In the lab, La2O3 (P-3m1) shows a band gap of 5.7 eV. A-type La2O3 was studied in hybrid DFT (HSE06), where its computed energy band gap equals 5.28 eV.
Within rev-vdW-DF2, trigonal NiTe2 (space group P-3m1) (in the PdTe2 lattice) is found to have a N(E) within ~0.2 eV of E_F of 0.568 states/eV per atom, an average Fermi velocity of 4.980 10⁵ m/s, a Drude ħω_p (c-axis component) of 4.285 eV, a direction-averaged ρλ of 14.53 10⁻¹⁶ Ω m², a resistivity–mean free path product in the basal plane of 13.73 10⁻¹⁶ Ω m² and a ρ × λ parallel to the c axis of 16.43 10⁻¹⁶ Ω m².